DFT results

the TiTe5(100) surface in P2/m, No. 10 was studied in r2SCAN+rVV10, where its surface energy equals 0.17 J/m2.
the VO(010) surface in Pmmn, No. 59 was studied in r2SCAN meta-GGA, where its surface energy equals 1.41 J/m2.